Computed values

When fluorite-type Ga2Pt is calculated with GGA-PBEsol (remark: metallic, and in good metals electrons carry most of the heat), the electronic thermal conductivity by Wiedemann Franz at 300 K (r2SCAN) is 68.00 W/(m K), the Debye mean of the sound speeds is 1.66 km/s, the highest sound speed in any direction is 4.01 km/s, the lowest sound speed in any direction is 1.21 km/s, the acoustic impedance of a polycrystal is 41.8 MRayl and the least lattice thermal conductivity at 300 K by Cahill's model is 0.54 W/(m K). We ran DD-r2SCANH with spin-orbit coupling on CuLuSrTe3 (space group Cmcm, #63) and found that its calculated band gap is 1.30 eV. We ran AFQMC on cohesion (against r2SCAN) on TlF3 (space group R-3c) and found that its correction by AFQMC to the cohesive energy is -0.05 eV per atom. When Rh2LaO6 (space group P-31m, #162) is calculated with r²SCAN, the energy of formation is -1.64 eV/atom.